Calculated properties

| crystal | space group | system | functional | remark | result | expt. |
|---|---|---|---|---|---|---|
| Bi2FeTb6 | P-62m, No. 189 | - | DFT-r2SCAN | - | energy of the cheapest swap of two unlike atoms 1.42 eV | - |
| TlPd3O4 | Fm-3m | - | DD-r²SCANH with spin-orbit coupling | - | calculated band gap 1.79 eV | - |
| 1H-AlCaSi | - | (10-11) surface plane | DFT-r2SCAN | on the Al side of (10−11), next to Al | energy of H2's fragments side by side in r2SCAN -1.17 eV | - |
| La2SbO2 | I4/mmm | - | DFT-r2SCAN | - | energy of formation -2.95 eV per atom | - |
| Al4Co | Cmmm, No. 65 | neutral cobalt monovacancy | r²SCAN with the RPA's correction | - | energy of a vacancy of Co with the RPA's correction 1.97 eV | - |
| orthorhombic Bi2SiO5 | Cmc21, No. 36 | - | the study of doping limits (r²SCAN, against HSE06's band edges) | - | n-type doping limit below the conduction-band bottom 0.70 eV; p-type doping limit above the valence-band top 1.23 eV | - |
| Sr8Cr7O32Se | P1, No. 1 | - | DFT-r2SCAN | - | energy of formation -2.46 eV per atom | - |
| BaCaGdNbO6 | P222 | - | DFT-r2SCAN | - | volume 14.4 Å³ per atom | - |
| TcNb3 | P4/mmm, No. 123 | (103) surface plane | DFT-r2SCAN | - | work function 4.15 eV | - |
| NaSCN | Pnma, No. 62 | - | DFT-HSE06 | - | calculated band gap 5.37 eV | - |
| GaCo2Ge | Fm-3m, No. 225 | (210) surface plane | DFT-r2SCAN | - | surface energy 1.54 J/m² | - |
| Cd3PrP3 | P63/mmc, No. 194 | - | a search for surface states (r²SCAN+rVV10) | 4f levels left out | calculated semilocal surface band gap 0.49 eV | - |
| AgBe15Ge16P32 | P-4 | - | DFT-r2SCAN | - | shear modulus 57 GPa; Young's modulus 142 GPa | - |
| Sr2CuN2 | I4/mmm | (110) surface | r²SCAN+rVV10 | - | work function 2.98 eV | - |
| monoclinic Ga2O3 | - | - | DFT-r2SCAN | - | electronic permittivity by r2SCAN 3.77 | electronic permittivity 3.57 (β) |
| RhAgS2 | P21/m, No. 11 | (11-1) surface plane | DFT-r2SCAN | - | surface energy 0.65 J/m² | - |
| InSrBaSbO6 | F-43m, No. 216 | - | DFT-r2SCAN | - | net moment 0.00 μB per atom | - |
| SnSc2O5 | C2/c, No. 15 | - | DFT-HSE06 | - | net moment 0.00 μB per atom | - |
| V2Mg4O9 | P-3c1, No. 165 | - | r²SCAN+U | - | energy of formation -2.74 eV per atom | - |
| 4H-SiC | P63mc | - | GW (G0W0 from r²SCAN) | - | calculated band gap 3.47 eV | band gap 3.3 eV (4H) |
| Al3Ti3C5 | P63/mmc, No. 194 | - | DFT-r2SCAN | - | shear modulus 162 GPa; Young's modulus 388 GPa | - |
| Pb3La5 | P63/mcm, No. 193 | (10-12) surface plane | DFT-r2SCAN | - | surface energy 0.77 J/m² | - |
| BaC2O2N4·3H2O | P21/c, No. 14 | (100) surface plane | r²SCAN+rVV10 | about 0.7 eV more on a face of like energy | semilocal electron affinity 1.51 eV; semilocal ionisation energy 6.30 eV | - |
| Rh4Sc3Si4 | Immm, No. 71 | - | DFT-r2SCAN | - | net moment 0.00 μB per atom | - |